| compound | space group | case | method | remark | result |
|---|---|---|---|---|---|
| NpSi3 | P4/mmm | +1.6% biaxial strain in the (001) plane | PBEsol | - | lattice constant a 4.038 Å; lattice constant c 3.894 Å; density 8.401 g/cm³; mean distance to the nearest neighbour 2.805 Å; shortest distance from Np to its first shell of neighbours 2.805 Å; longest distance from Np to its first shell of neighbours 2.856 Å |
| La2TaNbO8 | C2 | -0.8% biaxial strain in the (100) plane | SCAN | doubtful | hole mass (harmonic mean over directions) 2.044 m_e |